Computed values

AuAg2Sn in P-6m2; SevenNet-l3i5 (machine-learned potential); elastic modulus C$_{11}$ 51.26 GPa; elastic modulus C$_{12}$ 84.79 GPa; elastic modulus C$_{13}$ 46.69 GPa; elastic modulus C$_{33}$ 89.32 GPa; elastic modulus C$_{44}$ 16.11 GPa
Li$_2$NCl in P$\bar{6}$m2; PET-MAD-S 1.6 (machine-learned potential); elastic modulus C$_{11}$ 33.06 GPa; elastic modulus C$_{12}$ 82.69 GPa; elastic modulus C$_{13}$ 3.01 GPa; elastic modulus C$_{33}$ 116.8 GPa; elastic modulus C$_{44}$ 6.60 GPa
SiMoN2 in P4/mmm; PET-OMAD-S (machine-learned potential); elastic modulus C$_{11}$ 394.1 GPa; elastic modulus C$_{12}$ 270.9 GPa; elastic modulus C$_{13}$ 156.4 GPa; elastic modulus C$_{33}$ 403.2 GPa; elastic modulus C$_{44}$ -44.71 GPa
S (sulfur) in P3$_2$21; DFT (PBE) (remark: doubtful: the cell is unstable against strain in DFT); elastic modulus C$_{11}$ -0.55 GPa; elastic modulus C$_{12}$ -4.77 GPa; elastic modulus C$_{13}$ 0.81 GPa; elastic modulus C$_{33}$ 94.79 GPa; elastic modulus C$_{44}$ 2.43 GPa; Voigt–Reuss–Hill shear modulus 4.10 GPa; vs expt.: S (amorphous, glassy): shear modulus 2.1 GPa (273 K)
Fe$_4$P in Pm$\bar{3}$m; DFT (PBE) (remark: doubtful); elastic modulus C$_{11}$ 231.4 GPa; elastic modulus C$_{12}$ 25.03 GPa; elastic modulus C$_{44}$ -38.78 GPa
Al$_2$O$_2$Se in I4/mmm; MACE-MPA-0 (machine-learned potential) (remark: doubtful: the cell is unstable against strain in DFT); elastic modulus C$_{11}$ 210.8 GPa; elastic modulus C$_{12}$ 105.9 GPa; elastic modulus C$_{13}$ 25.86 GPa; elastic modulus C$_{33}$ 187.4 GPa; elastic modulus C$_{44}$ -24.77 GPa
Hf$_3$Ge$_2$ in P6$_3$/mmc; PET-OMAD-S (machine-learned potential) (remark: doubtful: the cell is unstable against strain in DFT); elastic modulus C$_{11}$ 114.6 GPa; elastic modulus C$_{12}$ 54.03 GPa; elastic modulus C$_{13}$ 80.26 GPa; elastic modulus C$_{33}$ 170.1 GPa; elastic modulus C$_{44}$ -155.9 GPa
MgLiO$_2$ in P4/mmm, at 10 GPa; PET-OMAD-S (machine-learned potential); elastic modulus C$_{11}$ 392.9 GPa; elastic modulus C$_{12}$ 123.9 GPa; elastic modulus C$_{13}$ 35.05 GPa; elastic modulus C$_{33}$ 124.6 GPa; elastic modulus C$_{44}$ -45.22 GPa
Ni$_2$CoPd in F$\bar{4}$3m; DFT (PBEsol) (remark: doubtful: the cell is unstable against strain in DFT); elastic modulus C$_{11}$ 172.6 GPa; elastic modulus C$_{12}$ 229.7 GPa; elastic modulus C$_{44}$ 115.7 GPa
Sc$_2$AlLaO$_6$ in P$\bar{3}$m1; MACE-MPA-0 (machine-learned potential); elastic modulus C$_{11}$ 158.2 GPa; elastic modulus C$_{12}$ 160.2 GPa; elastic modulus C$_{13}$ 89.36 GPa; elastic modulus C$_{33}$ 204.1 GPa; elastic modulus C$_{44}$ 74.05 GPa
Ti (titanium) in Im$\bar{3}$m; DFT (PBEsol) (remark: doubtful: the cell is unstable against strain in DFT); elastic modulus C$_{11}$ 100.9 GPa; elastic modulus C$_{12}$ 119.3 GPa; elastic modulus C$_{44}$ 38.97 GPa
NbAlO$_2$ in R$\bar{3}$m; SevenNet-l3i5 (machine-learned potential); elastic modulus C$_{11}$ 511.8 GPa; elastic modulus C$_{12}$ 160.3 GPa; elastic modulus C$_{13}$ 69.19 GPa; elastic modulus C$_{33}$ 675.8 GPa; elastic modulus C$_{44}$ -78.53 GPa
GaCu$_3$Ag$_3$Sb in R3m; PET-OMat-S (machine-learned potential); elastic modulus C$_{11}$ 118.9 GPa; elastic modulus C$_{12}$ 82.50 GPa; elastic modulus C$_{13}$ 58.04 GPa; elastic modulus C$_{33}$ 71.19 GPa; elastic modulus C$_{44}$ -27.09 GPa
Sc2O2S in I4/mmm; SevenNet-0 (machine-learned potential); elastic modulus C$_{11}$ 230.4 GPa; elastic modulus C$_{12}$ 66.12 GPa; elastic modulus C$_{13}$ 53.88 GPa; elastic modulus C$_{33}$ 227.4 GPa; elastic modulus C$_{44}$ -2.26 GPa
B2 RuTa in Pm-3m; DFT (PBE) (remark: doubtful: the cell is unstable against strain in DFT); elastic modulus C$_{11}$ 125.3 GPa; elastic modulus C$_{12}$ 316.8 GPa; elastic modulus C$_{44}$ 83.18 GPa
PbCd$_2$Se$_3$ in I$\bar{4}$m2; PBE+D3(BJ) (remark: doubtful: the cell is unstable against strain in DFT); elastic modulus C$_{11}$ 56.52 GPa; elastic modulus C$_{12}$ 29.86 GPa; elastic modulus C$_{13}$ 40.33 GPa; elastic modulus C$_{33}$ 54.42 GPa; elastic modulus C$_{44}$ -90.26 GPa
Li2HfWSe6 in R3; PET-MAD-S 1.6 (machine-learned potential); elastic modulus C$_{11}$ 65.72 GPa; elastic modulus C$_{12}$ 25.47 GPa; elastic modulus C$_{13}$ 31.23 GPa; elastic modulus C$_{33}$ 84.71 GPa; elastic modulus C$_{44}$ -5.40 GPa
SrGeTeSe$_6$ in P312; SevenNet-0 (machine-learned potential); elastic modulus C$_{11}$ 43.07 GPa; elastic modulus C$_{12}$ 42.23 GPa; elastic modulus C$_{13}$ 23.16 GPa; elastic modulus C$_{33}$ 32.50 GPa; elastic modulus C$_{44}$ 5.54 GPa
Cd$_3$Cs$_2$P$_2$Se in P6/mmm; PET-OMat-S+D3(BJ) (machine-learned potential) (remark: doubtful: the cell is unstable against strain in DFT); elastic modulus C$_{11}$ 17.48 GPa; elastic modulus C$_{12}$ 31.15 GPa; elastic modulus C$_{13}$ -0.83 GPa; elastic modulus C$_{33}$ 12.48 GPa; elastic modulus C$_{44}$ -0.16 GPa
AlW in P4/mmm, in the TiAl lattice; PET-OMat-S (machine-learned potential); elastic modulus C$_{11}$ 214.6 GPa; elastic modulus C$_{12}$ 97.30 GPa; elastic modulus C$_{13}$ 130.3 GPa; elastic modulus C$_{33}$ 180.5 GPa; elastic modulus C$_{44}$ 63.20 GPa
wüstite (iron(II) oxide); PET-OMat-S (machine-learned potential); elastic modulus C$_{11}$ 121.1 GPa; elastic modulus C$_{12}$ 149.2 GPa; elastic modulus C$_{44}$ 49.54 GPa; vs expt.: C11 217 GPa (wüstite, single crystal), C12 121 GPa (rock salt, 298 K, nonstoichiometric Fe(1-x)O), C44 45.9 GPa (cubic, single crystal, zero-pressure intercept of linear fit below 4.7 GPa, GHz ultrasonic interferometry)
MoAl2 in Fm-3m; PET-OMat-S (machine-learned potential); elastic modulus C$_{11}$ 60.23 GPa; elastic modulus C$_{12}$ 95.62 GPa; elastic modulus C$_{44}$ -23.46 GPa
Mn3Ga in Pm-3n; MACE-MPA-0 (machine-learned potential) (remark: not the ground state); elastic modulus C$_{11}$ 210.9 GPa; elastic modulus C$_{12}$ 27.24 GPa; elastic modulus C$_{44}$ -4.93 GPa
NiCu2Al3 in P-3m1; EAM (force field); elastic modulus C$_{11}$ 116.5 GPa; elastic modulus C$_{12}$ 51.84 GPa; elastic modulus C$_{13}$ 31.19 GPa; elastic modulus C$_{33}$ 136.5 GPa; elastic modulus C$_{44}$ 11.98 GPa